Calculated properties

isolated He⁰–Cs⁰ atom pair, lowest electronic state found, relative to the separate atoms; scalar-relativistic LDA (remark: not checked against measurements); interaction potential at an internuclear distance of 2.4 Å 0.283 eV; interaction potential at an internuclear distance of 2.6 Å 0.152 eV; interaction potential at an internuclear distance of 2.8 Å 0.091 eV; interaction potential at an internuclear distance of 3 Å 0.060 eV; interaction potential at an internuclear distance of 3.25 Å 0.039 eV; interaction potential at an internuclear distance of 3.5 Å 0.026 eV
corundum (aluminium oxide), N_O-N_O, charge +2, spin 1, about C1 symmetry, nucleus: N with 1 N at 1.28 Å and 3 Al at 1.94 to 2.25 Å, part of the defect and with the most spin; DD-PBE0 on HSE06 geometries; ¹⁴N Fermi contact hyperfine constant 11.7 MHz; b(¹⁴N) in A∥ = a + 2b -11.5 MHz; CQ(¹⁴N) -1.66 MHz; atomic spin population (Voronoi partitioning) 0.817 electrons
glassy Ga2O3, Ga atom (bonded to 5 O; 3.66 Å from the defect) at interstitial H (charge -1; as H on metal; nearest metals Ga at 1.6 Å, Ga at 1.9 Å, Ga at 2.8 Å, Ga at 2.9 Å and Ga at 2.9 Å); HSE06 on r2SCAN geometries (remark: such values missed their lab check; a learned potential made the glass; usually not the lowest form at this charge); C_Q (e²qQ/h) of ⁷¹Ga -13.4 MHz
a-TiO2 (4.1 OH/nm²), reaction O-H* + SiMe3(NMe2) → O-SiMe3* + HNMe2 (SiMe3(NMe2) = (dimethylamino)trimethylsilane), 1.46 nm² cell; r2SCAN+rVV10 (remark: this method missed its lab check on barriers; one patch of a glass that a learned potential made); surface reaction barrier starting from the adsorbed state 0.41 eV; transition-state energy relative to the separated reactants -0.81 eV
single F adatom on clean TiN(100); r2SCAN+rVV10 (remark: this method missed its lab check on barriers; the program warned about an electronic state); lowest hopping diffusion barrier 0.895 eV
a shorted capacitor of tetragonal (P4mm) PbTiO3 (001) between Pt(001) electrodes, 17 cation planes thick, ending in PbO, fcc Pt strained to fit the film, abrupt single-domain model, with Ca in place of all the outermost cations at its top interface, polarized toward the top interface; r2SCAN+rVV10 (remark: the same calculation in HSE06 missed its lab check; carriers spilled into the film in r2SCAN+rVV10, so barriers and fields reflect a pinned band edge, not the interface); φBn at the interface where P points from the electrode into the film 1.05 eV; conduction-band offset from the electrode Fermi level (P toward the interface) -0.37 eV; hole injection barrier at the electrode from which the polarization points away 0.90 eV; Schottky barrier for holes ΦBp (P toward the contact) 2.32 eV
gas-phase dissociation ZnMe(hfac)⁺ → ZnMe + hfac⁺ (rearranged), hfac: hexafluoroacetylacetonato; ωB97M-V//ωB97X-D3(BJ) (remark: not checked against measurements); energy change on dissociation at 0 K 4.94 eV
reaction [Pd(H2O)4]²⁺ + NH2OH ⇌ [Pd(NH2OH)(H2O)3]²⁺ + H2O in aqueous solution, ligand, in any protonation state: hydroxylamine; PBE0-D3(BJ)/SMD//B3LYP-D4 with 12 explicit outer waters (remark: the same calculation in ωB97M-V/SMD missed its lab check; the method's mean absolute error on like measurements is 2.2 log units; a structure keeps a stray imaginary mode); lg K for complex formation at 25 °C 11.3
the first transition state in the aqueous cleavage of the Si-O bond of Si(OH)2F-OSi(OH)3 (a cluster model of SiO2) by water (helped by NH4⁺), 3 further explicit waters, etchant at 1 mol/L, associative path; at this point: Si-O forms; ωB97M-V/SMD//B3LYP-D4; Wiberg bond index of the Si–O bond to the leaving group 0.70; IAO charge on the central Si atom 1.97 e; charge of the departing O atom in the intrinsic atomic orbital basis -1.02 e; bond order (Wiberg) of the nascent Si–O bond 0.22
the reaction SiCl2N(CH3)2* → SiClN(CH3)2* + Cl* on Ni/Si-terminated NiSi(111); RPBE//rev-vdW-DF2 (remark: not checked against measurements; the surface itself rearranges); reaction energy relative to isolated adsorbed species, without coadsorbate interactions -0.41 eV
gaseous SbH2(NMe2)⁺, doublet, cation of: (dimethylamido)dihydridoantimony; ωB97X-D3(BJ); center-to-ligand Sb-H separation 1.695 Å; internuclear separation R(Sb–N) 2.113 Å; H-Sb-H bond angle 94 degrees; H–Sb–N angle 90 degrees
carbon [P63/mmc, No. 194], graphitic structure, in tension along [10-10], other stresses relaxed; optB88-vdW (remark: the same calculation in r2SCAN+rVV10 missed its lab check); ideal tensile strength (first maximum of the true stress) 99.6 GPa
acidic Al–N hydrolysis (cluster: Al(OH)2(H2O)-NHAl(OH)2(H2O), model for: AlN, etchant: aq. H3O⁺), 3 further explicit waters, etchant at 1 mol/L, hydrolysis; ωB97M-V/SMD//B3LYP-D4 (remark: this method missed its lab check; includes the metal's uptake of water; the metal may hold too few waters; forms with a further bridge, which can be much lower, were left out); G(reactant complex) − G(separated reactants) at 25 °C -28.6 kJ mol⁻¹; free energy barrier to Al–N bond breaking measured from the isolated reactants at 25 °C 33.4 kJ mol⁻¹; Gibbs free energy of the product complex relative to the separated reactants at 25 °C -60.5 kJ mol⁻¹
clean W(110) surface, reaction ZrCp(NMe2)3 → Zr(C5H5)(NMe2)2* + NMe2* (ZrCp(NMe2)3 = (cyclopentadienyl)tris(dimethylamido)zirconium), 1.13 nm² cell; r2SCAN+rVV10 (remark: crowded by its periodic images); transition-state Bader charge of the reacting Zr atom 1.93 e; transition-state Bader charge of the reacting N atom -1.21 e
glassy InGaZnO4, O atom (neighbours Ga at 1.85 Å (which has 4 O), Zn at 2.01 Å (4 O), Ga at 2.09 Å (5 O), Zn at 2.21 Å (5 O); 3.75 Å from the defect) at an O vacancy (charge 0; the missing O was bonded to 2 In and 1 Zn; nearest metals In at 1.8 Å, In at 1.8 Å, Zn at 2.9 Å, Zn at 3.4 Å and Ga at 3.6 Å), 1 eV broadening, energy scale calibrated to ZnO's measured peak; r2SCAN with a full core hole (remark: not checked against measurements; a learned potential made the glass); O K-edge XAS peak cross-section (1st of 4 peaks) 1.09 Mb; oxygen K-edge photoabsorption cross section at peak 2 of 4 0.89 Mb; O K-edge NEXAFS cross section at the 3rd of 4 maxima 0.94 Mb; maximum cross-section of the 4th of 4 peaks in the O K-edge absorption spectrum 0.46 Mb
CH3N(C)CH2CH2N(CH2)CH3* → CH3N(C)CH2CH2N(CH)CH3* + H* on Al/Co-terminated CoAl(110); RPBE//rev-vdW-DF2; activation energy from the adsorbed reactant 0.27 eV
gaseous Co(CO)4; ωB97M-V//PBE0-D3(BJ); spin multiplicity of the lowest-energy spin state 2
MoOBr2/Mo(111); optB88-vdW//rev-vdW-DF2 (remark: the same calculation in rev-vdW-DF2 missed its lab check on binding energies); harmonic Gibbs free energy of adsorption at 10 Pa and 200 °C -5.03 eV; harmonic Gibbs free energy of adsorption at 10 Pa and 300 °C -4.72 eV; harmonic Gibbs free energy of adsorption at 10 Pa and 400 °C -4.42 eV
the gas-phase dissociative ionization e⁻ + SiHMe2 → SiHMe⁺ + CH3 + 2 e⁻; B2GP-PLYP-D3(BJ)//ωB97X-D3(BJ) (remark: not checked against measurements); thermodynamic threshold energy at 0 K 10.93 eV
isolated Cd⁰–Lu⁰ atom pair, lowest electronic state found, head-on collision, by centre-of-mass energy; scalar-relativistic r2SCAN (remark: not checked against measurements); classical turning point at 1000 eV 0.723 Å; classical turning point at 3000 eV 0.533 Å
AlMeCl2 adsorbed on Si(100)-(2×1), with one Cl on each dimer atom, coverage 0.85 per nm², intact; ωB97M-V//r2SCAN+rVV10 (remark: not checked against measurements; counts from the monomer, though the vapour can be largely dimers; at best metastable, as a reacted form is lower in r2SCAN+rVV10); binding energy to the surface (negative if bound) -0.46 eV
rutile-phase TiO2 containing 1 Dy in place of Ti and 1 F in place of O per 8 formula units, lowest arrangement found, stress-free, space group Cm, the ideal rutile cell's axes a ≤ b, single domain at 0 K and fixed strain; DFT (PBEsol) (remark: the same calculation in r2SCAN+rVV10 missed its lab check; undoped rutile TiO2 comes out much too soft); large-signal εr (E ∥ b, ±1 MV/cm) 60.5; polarization change ΔP along b under a field of 1 MV/cm applied in the stiffer sense 5.24 μC/cm2; energy storage density at 1 MV/cm along b, in the stiffer direction 2.58 J/cm³; induced dipole moment per unit volume at 1 MV/cm along the dielectrically softer sense of b 5.30 μC/cm2; stored energy density at 1 MV/cm along the b axis for the softer field polarity 2.63 J/cm³
unimolecular gas-phase decomposition of RuH2(CO) to RuH2 + CO; PBE0-D3(BJ)//ωB97X-D3(BJ) (remark: not checked against measurements); 0 K bond dissociation energy 2.54 eV
product complex for the gas-phase ligand-exchange reaction WO2Cl2 + Si2H6 → WH(O)2Cl + SiH3SiH2Cl, singlet; ωB97X-D3(BJ); entropy difference ΔS vs. free reactants (298 K, 1 bar) -147.7 J/(mol K); Hirshfeld charge of the first reactant fragment -0.08 e
H adatom on Rh(111) already carrying 4.0 N atoms/nm², 1.01 nm² cell; r2SCAN+rVV10//rev-vdW-DF2 (remark: the same calculation in rev-vdW-DF2 missed its lab check on clean surfaces; the slab's lower magnetic state isn't used); formation energy w.r.t. H2 gas -0.47 eV; shift in adsorption energy vs. the clean surface (positive if weaker) 0.16 eV
4H-SiC(11-20) with H on all other sites, reaction C2H4(g) → C2H4* (addition to dangling bonds; one C atom bonds to the bare site) at a bare Si atom, a neighbouring C bears H, 1.07 nm² cell; ωB97M-V//r2SCAN+rVV10 (remark: not checked against measurements); ΔE_rxn from the separated reactants to the product -1.11 eV
the reactant complex of the gas-phase protolysis MoF5 + HI → MoF4I + HF, doublet; PBE0-D3(BJ)//ωB97X-D3(BJ) (remark: not checked against measurements); relative enthalpy ΔH at 298 K (isolated reactants taken as zero) -21.9 kJ mol⁻¹
Cu(111)-supported Sb4 cluster, lowest form found, unreacted with the surface; DFT (PBEsol) (remark: the same calculation in r2SCAN+rVV10 missed its lab check); island binding energy per atom with respect to well-separated adatoms (> 0 if bound) 0.33 eV; energy to remove one atom from the cluster as an isolated adatom 0.41 eV; cluster binding energy per atom with respect to atoms in vacuum (> 0 if bound) 3.83 eV; binding energy relative to separate adsorbed clusters of 2 and 2 atoms (positive if bound) 0.60 eV
isolated neutral N–N atom pair, lowest electronic state found, relative to the separate atoms; scalar-relativistic MP2 (remark: not checked against measurements); interaction potential at an internuclear distance of 0.25 Å 760.8 eV; interaction potential at an internuclear distance of 0.35 Å 374.4 eV; interaction potential at an internuclear distance of 0.4 Å 274.4 eV; interaction potential at an internuclear distance of 0.45 Å 197.3 eV; interaction potential at an internuclear distance of 0.5 Å 138.7 eV; interaction potential at an internuclear distance of 0.6 Å 63.53 eV
moly disilicide [I4/mmm, No. 139], vacancy-mediated tantalum diffusion, on Mo's site, paired with a vacancy of Mo, rich limits set by the pure elements or spontaneous vacancies, ignoring other compounds; r2SCAN meta-GGA (remark: this method missed its lab check; may not be converged with the cell's size; a structure wasn't relaxed in its final electronic state; an upper bound; diffusion in real samples may be far faster); activation energy for diffusion including vacancy formation in the molybdenum-rich limit 10.36 eV; activation energy for diffusion including vacancy formation in the silicon-rich limit 8.95 eV
[Ta(C7H5O2)(OH)4(H2O)]⁰(aq), octahedral, singlet, ligand bound by 1 carboxyl O; ligand, in any protonation state: benzoate; B3LYP-D4/C-PCM with 12 explicit outer waters; ⟨r(Ta–O_carboxyl)⟩ 2.130 Å; mean bond length ⟨Ta–OH⟩ 1.930 Å; mean Ta–O(aqua) distance 2.266 Å; count of donated hydrogen bonds to outer-sphere water 5; hydrogen-bond number NHB (donor: outer waters, acceptor: solute) 5
clean (001)-oriented C54 TiSi2 surface, surface Ti atom (bonded to 8 Si, and to F of the adsorbate; level with the adsorbate-free surface's top heavy atom; one of 3 alike) beside intact adsorbed hexafluorobutadiene, coverage 0.64 per nm²; PBEsol ΔSCF on r2SCAN+rVV10 geometries (remark: its lab check passed, but had no case like this; the thin slab distorts; the surface is metastable, as it has a lower form; its calibration, in a metal, may not carry over; at best metastable, as a reacted form is lower); Ti 2p3/2 binding energy (referenced to the Fermi level, calibrated to one measured line) 453.87 eV